Computed values

PBEsol gives Mn/Rh(111) (single adatom, 1.5% biaxial compression) (remark: not checked against measurements) a hopping diffusion barrier in the easiest direction of 0.127 eV.
r²SCAN-D4/SMD//B3LYP-D4 predicts that the aqueous cleavage of the Si-O bond of SiF3-OSi(OH)F2 (a cluster model of SiO2) by water (helped by H3PO4) (3 further explicit waters, etchant at 1 mol/L, associative path) (remark: this method missed its lab check; no saddle was found, so a constrained structure stands in for it) has a Gibbs energy of the first transition state relative to the separated reactants (Si-O forms, 25 °C) of 10.4 kJ/mol.
optB86b-vdW on r²SCAN geometries predicts that vacancy-assisted rhodium migration in WC (P-6m2, no. 187) (on the C sublattice, in a pair with one C vacancy) (remark: not checked against measurements; the host rearranges differently round the pair and the lone vacancy) has a solute-vacancy binding energy (positive if they attract) of 1.17 eV.
r²SCAN+rVV10 gives the reaction Sr-O + H2 → Sr-H + H-O of one molecule with one Sr-O bond in amorphous SrTiO3 (at one 2.54 Å bond picked for a low transition state, with the attacked Sr bonded to 7 O, and the leaving O to 1 Ti and 3 Sr at angles of 100°, 104° and 146° to the bond) (remark: barely checked against measurements; a learned potential made the glass; other bonds change too; probably about 0.2 eV too low, to judge by coupled cluster on molecules; the search is unsure in glasses with a metal; reducing the cations instead may be far more favourable; the attacked bond doesn't fully break) a transition-state energy (relative to the free gas and the empty glass) of 0.27 eV.
PBE0-D3(BJ)/SMD//B3LYP-D4 with no outer waters predicts that the aqueous half-reaction [TiOF4]²⁻ + H2O + H⁺ + e⁻ ⇌ [TiF4(OH)(H2O)]²⁻ (remark: the same calculation in ωB97M-V/SMD missed its lab check; the method's mean absolute error on like measurements is 0.38 V) has a standard reduction potential vs SHE of -0.84 V.
r²SCAN+rVV10 gives a polar o-phase (Pca21) Hf₀.₅Zr₀.₅O₂ (101) film with 8 layers of metal ions and vacuum on both sides (polar axis c, Hf and Zr in alternate planes, with 1 × (O replaced by N on the positive face and H⁺ added on the negative face) per 37 Å² cell) (remark: not checked against measurements) a change from the bulk in the spacing between cation layers 1 and 2 (counted from the polarization's positive face) of -6.9 %, a change from the bulk in the spacing between cation layers 2 and 3 (counted from the polarization's positive face) of 0.2 %, a change from the bulk in the spacing between cation layers 3 and 4 (counted from the polarization's positive face) of 1.4 % and a change from the bulk in the spacing between cation layers 4 and 5 (counted from the polarization's positive face) of 0.2 %.
r2SCAN predicts that lithium-doped ZnSe (F-43m) with a dopant concentration of 3.4×10²⁰ atoms/cm³ (1.56% of the zinc replaced) (periodically repeated neutral dopants, lattice constants fixed at the undoped r2SCAN values, no SOC) (remark: not checked against measurements) has a dopant scattering potential for holes (rms matrix element times cell volume, between states 0.48 Å⁻¹ apart and 0.13 eV from the band edge) of 25 eV Å³.
CCSD(T)//ωB97X-D3(BJ) predicts that dissociative electron ionisation of isolated Co(CO)₂(NO)(PH₃) (products: Co(CO)(NO)(PH₃), CO⁺, 2 e⁻) (remark: not checked against measurements; some of this molecule's thresholds have a large triples correction) has a thermochemical threshold energy at 0 K of 15.77 eV.
RPBE//rev-vdW-DF2 predicts that (CH₃)₃CNH₂(ad) → CH₃C(CH₂)(CH₃)NH₂(ad) + H(ad) on EtCp/Mo(110) (EtCp precoverage 2.3 × 10¹⁴ cm⁻²) (slab cell with a surface area of 1.75 nm²) (remark: the clean surface's cell may differ in width) has an energy of the transition state less that on the clean surface, both relative to the gas of 1.23 eV.
HSE06 ΔSCF on r²SCAN+rVV10 geometries gives a surface Al atom (bonded to 3 N; 2.0 Å below the adsorbate-free surface's top heavy atom) beside reacted ZnEt2 (split into C2H5Zn (on F) and C2H5 (on Al)) on AlN(0001), with three F for every four top Al atoms (coverage 1.00 per nm²) (remark: its lab check passed, but had no case like this; the slab has an unscreened polarization field; the slab's own field lowers the top's lines by roughly 0.55 eV against the substrate's; other products may be lower; less sure, as electrons probably drifted into a level that the hole pulls down) a core-level Al 2p3/2 binding-energy shift (relative to the substrate's own line) of 0.86 eV.
DLPNO-CCSD(T)/CBS//B3LYP-D4 plus ωB97M-V/SMD solvation predicts that the aqueous-phase hydrolysis of the Si-N linkage by H₃O⁺ in the SiF₃-NHBH₂ cluster representing SiBN (1 M etchant, 3 more waters treated explicitly, associative channel) (remark: this method missed its lab check; probably too high, as the hydronium must stay beside the bond) has a Gibbs energy of the reactant complex relative to the separated reactants (25 °C) of 37.7 kJ/mol, a Gibbs energy of the first transition state relative to the separated reactants (Si-O forms, 25 °C) of 61.2 kJ/mol, a Gibbs energy of the first intermediate relative to the separated reactants (adduct, 25 °C) of 60.0 kJ/mol, a Gibbs energy of the second transition state relative to the separated reactants (Si-O forms, 25 °C) of 96.8 kJ/mol, a Gibbs energy of the second intermediate relative to the separated reactants (adduct, 25 °C) of 84.2 kJ/mol and a Gibbs energy of the third transition state relative to the separated reactants (H transfer, 25 °C) of 89.3 kJ/mol.
r²SCAN ΔSCF on r²SCAN+rVV10 geometries predicts that a C atom (in C6H7; bonded to 3 C, and to Al of the surface) of reacted Pt(MeCp)Me3 (split into C3H9Pt (on Al) and C6H7 (on Al)) on bare Al(111) slab (surface coverage 0.91 nm⁻²) (remark: not checked against measurements; other products may be lower) has an initial-state part of the C 1s shift (relative to C bonded to 3 C and Pt in gaseous Pt(MeCp)Me3, after adding the adsorbate-free surface's work function) of 0.41 eV.
r²SCAN+rVV10 gives a gain peak (mostly the umbrella of CH3 bonded to C) in the infrared difference spectrum (after less before, reacting groups only, field normal to the surface, 20 cm-1 line width) of the step ZnEt2 → ZnEt* + Et* on Ru(0001), with a quarter layer of O in hcp hollows (2×2) (1.0 nm² cell) (remark: such values missed their lab check in r2SCAN+rVV10; the product may have lower forms) a harmonic wavenumber of 1398 cm-1.
r²SCAN molecular dynamics predicts that the Sb recoil in AlSb (F-43m, no. 216) (primary knock-on atom with 4 bonds to Al, directed along [-0.2 -1 -0.57], 29° from head-on with a bonded neighbor, aimed 1.3 Å wide of the Al atom 2.3 Å ahead, 144-atom system at 0 K) has a greatest kinetic energy of any other atom (after a recoil of 6.91 eV) of 1.6 eV, a greatest kinetic energy of any other atom (after a recoil of 8.29 eV) of 2.0 eV, a greatest kinetic energy of any other atom (after a recoil of 9.95 eV) of 2.4 eV, a greatest kinetic energy of any other atom (after a recoil of 11.9 eV) of 2.9 eV, a greatest kinetic energy of any other atom (after a recoil of 14.3 eV) of 3.4 eV and a greatest kinetic energy of any other atom (after a recoil of 15.7 eV) of 3.8 eV.
r2SCAN gives Si-site Ge at a perfect (undissociated) screw dislocation in Si (Fd-3m, no. 227) (Burgers vector 1/2⟨110⟩, line along ⟨110⟩, core structure: glide set, reconstructed with a double period, one defect per 15.4 Å of line) (remark: this method missed its lab check) a binding energy to the dislocation (positive if they attract, Fermi level 0.21 eV above the valence band) of 0.06 eV and a binding energy to the dislocation (positive if they attract, Fermi level 0.57 eV above the valence band) of 0.06 eV.
r²SCAN with HSE06 band edges + a polaron self-interaction correction gives a strontium atom occupying a silicon lattice site in zircon (ZrSiO₄) (at the chemical-potential limit giving the lowest formation energy, Δμ(Sr) = -5.91 eV, Δμ(Si) = -7.11 eV (elemental references)) (remark: not converged with the cell's size; not checked against measurements) a formation energy with Fermi level at valence band top (charge -1) of 9.58 eV.
LAK on r²SCAN geometries predicts that an O vacancy holding one H (charge 0; as H on metal; the missing O was bonded to 2 In and 1 Ga; nearest metals Ga at 1.8 Å, In at 2.4 Å, In at 2.5 Å, Ga at 3.1 Å and Zn at 3.2 Å) in amorphous multicomponent oxide with In, Ga and Zn cations in a mole ratio of 3:1:2 (remark: not checked against measurements; a learned potential made the glass; it may ionize in a larger cell; this form is never the stable one in HSE06) has a standard deviation of the whole ESR pattern from In, Ga and H hyperfine splittings of 746.5 mT, a standard deviation of the whole ESR pattern from In, Ga and H hyperfine splittings (without the nucleus that adds most) of 16.3 mT and a participation ratio of the spin (as a share of a cell of about 170 atoms) of 0.028.
r2SCAN gives vacancy-assisted palladium migration in HfN (Fm-3m, no. 225) (on the Hf sublattice, in a pair with one Hf vacancy) (remark: not checked against measurements; activation energies built on it missed their lab check) a migration barrier (in all three dimensions) of 3.13 eV and a top of the highest hop in which the guest moves (above the lowest guest-vacancy pair) of 0.27 eV.
LAK on r²SCAN geometries predicts that an O atom (bonded to 4 In at 2.08 to 2.23 Å) in amorphous In-Ga-O with In:Ga = 3:1 (quenched sample no. 5, free of defects) (remark: such values missed their lab check; a learned potential made the glass; the sign means little, as η is near 1) has a quadrupole coupling C_Q of ¹⁷O of 0.66 MHz.
LAK on r²SCAN geometries predicts that a Zn atom (bonded to 4 O; 3.88 Å from the defect) at an O vacancy with one H 4.2 Å away (charge -1; as H on metal; the missing O was bonded to 1 Ga and 3 Zn; the metals nearest to the vacant site are Zn at 1.4 Å, Zn at 1.4 Å, Zn at 1.6 Å, Zn at 3.4 Å and Zn at 3.4 Å) in amorphous In-Ga-Zn oxide (In:Ga:Zn = 1:3:6) (remark: such values missed their lab check; a learned potential made the glass; metals trap two of the electrons, and in HSE06 such forms are almost never as stable as charge +1) has a quadrupole coupling C_Q of ⁶⁷Zn of 19.3 MHz.
r²SCAN+rVV10 gives the band of the antisymmetric Hf-O stretch of O bonded to three Hf (the 3rd highest in wavenumber of 3 such; one mode per cell) at the reacting site before the step O-H* + (O)2HfCl2* → (O)3HfCl* + HCl (earlier: HfCl4 binds at O-H and loses Cl as HCl, then the grafted group loses Cl as HCl to another O-H; one surface proton had also moved) on hydroxylated monoclinic HfO2(001), with 7.6 bridging OH per nm² (1.1 nm² cell) (remark: less sure, as it couples to atoms that were held) a share of the named motion in the band of 79 %.
r2SCAN gives Pt₂Si (I4/mmm, no. 139) (under (011)[11-1] shear, all other stress components relaxed) (remark: past the peak, where the crystal may have given way) a volume change (at 5.7% shear strain) of -0.2 %.
r²SCAN+rVV10 predicts that antipolar orthorhombic (Pbca) ZrO2 with S on 1.56% of the anion sites (stress-free, Zr32O63S cell) has an effective coordination number of Zr of 6.8, a mean bond length of Zr of 2.154 Å, an effective coordination number of O of 3.4, a mean bond length of O of 2.150 Å, an effective coordination number of S of 3.3 and a mean bond length of S of 2.458 Å.
r²SCAN+rVV10 on r²SCAN geometries predicts that an extra Co atom in amorphous HfAl2O5 (Fermi level at mid-gap) (remark: not checked against measurements; a learned potential made the glass) has a most stable charge state of 2 e.
r²SCAN+rVV10//rev-vdW-DF2 gives the surface reaction AlI₂(ads) + NiCl₂(ads) → AlClI₂(ads) + NiCl(ads) on Al-terminated Ni₂Al₃(10-11) (remark: the same calculation in rev-vdW-DF2 missed its lab check; close to its periodic image, so may depend on the cell's size; the barrier may be far too high, as the top wasn't joined to the reactant; no saddle, as the path falls straight to the products) an energy of the proposed path's top above the separately adsorbed reactants of 0.52 eV.
ωB97M-V/SMD//B3LYP-D4 predicts that the intermediate in the aqueous oxidation of the Si-Ge bond of SiH2(OH)-GeH3 (a cluster model of SiGe) by H2SO5 (3 further explicit waters, etchant at 1 mol/L, its parts already together, multistep oxidation; at this point: adduct) has a Si-Ge Wiberg bond order (bond to the leaving group) of 0.96, an intrinsic atomic orbital charge on the central Si of 0.84 e and an intrinsic atomic orbital charge on the leaving Ge of 0.18 e.
ωB97M-V/SMD//B3LYP-D4 predicts that neutral hydrolysis of the Si–O bond in the Sn silicate model cluster Si(OH)₃-OSn(OH)₃ in water (extra explicit H2O: 3, medium: pure water, mechanism: associative) (remark: this method missed its lab check; the metal has fewer neighbors than in many solids, so may react far more easily than its film; the metal may hold too few waters; forms with a further bridge, which can be much lower, were left out) has a Gibbs energy barrier at 25 °C (largest rise from the reactants or any minimum reached first) of 58.4 kJ/mol and a log10 of the Eyring rate per bond in s⁻¹ (25 °C, in pure water) of 2.6.
rev-vdW-DF2 predicts that the band of the C-H stretch of CH3 bonded to two Si (the highest in wavenumber of 3 such; one mode per cell) at the reacting site after the step SiMe3(NMe2) → SiMe3* + NMe2* on pristine β-Si₃N₄(0001) (1.5 nm² per periodic cell) (remark: such values missed their lab check in r2SCAN+rVV10; the product may have lower forms) has a harmonic wavenumber of 3047 cm-1.
LDA gives an antiparallel bilayer of GaSe-type GaTe midway between AbbA BaaB and AbbA CbbC stacking (sites lettered from the bottom, anions in capitals) (remark: not checked against measurements) an energy relative to AbbA BaaB stacking of 20.53 meV per unit cell and an interlayer spacing between the facing atomic planes of 3.462 Å.
transition-state theory on RPBE//r²SCAN+rVV10 gives the reaction O-GeCl3* + H2O → O-GeCl2(OH)* + HCl (co-reactant's ligand exchange; following O-H* + GeCl4 → O-GeCl3* + HCl; the grafted Ge is bonded to one O of the surface) on low-cristobalite SiO₂(101) carrying 4.9 single (Q³) SiOH groups per 100 Å² (A_cell = 1.63 nm²) (remark: r2SCAN+rVV10 missed its lab check on barriers) a log10 of the rate constant of crossing the barrier in s⁻¹ (from the adsorbed state, 300 °C) of 1.6 and a log10 of the rate constant of crossing the barrier in s⁻¹ (from the adsorbed state, 400 °C) of 3.0.
r²SCAN+rVV10 gives SnS₂ (P-3m1, no. 164) (1T, tension along [10-10], other stresses relaxed) (remark: past the first instability in r2SCAN+rVV10) a strain energy (at 15% tensile strain) of 138.3 meV/atom, a strain energy (at 17.5% tensile strain) of 173.8 meV/atom, a strain energy (at 18.8% tensile strain) of 191.3 meV/atom and a strain energy (at 20% tensile strain) of 208.3 meV/atom.
r²SCAN ΔSCF on r²SCAN+rVV10 geometries predicts that a surface Ti atom (bonded to 12 Ti, and to W of the adsorbate; 0.6 Å below the adsorbate-free surface's top heavy atom) beside the adsorbed product of the step WCl5 → WCl4* + Cl* on bare Ti(0001) (coverage 0.84 per nm²) (remark: its lab check passed, but had no case like this; the product may have lower forms) has a core-level Ti 2p3/2 binding energy (from the Fermi level, calibrated to one measured line) of 453.03 eV, a core-level Ti 2p3/2 binding-energy shift (relative to the substrate's own line) of -0.70 eV, an initial-state part of the Ti 2p3/2 shift (relative to the substrate's own line) of -0.94 eV and a final-state (screening) part of the Ti 2p3/2 shift (relative to the substrate's own line) of 0.24 eV.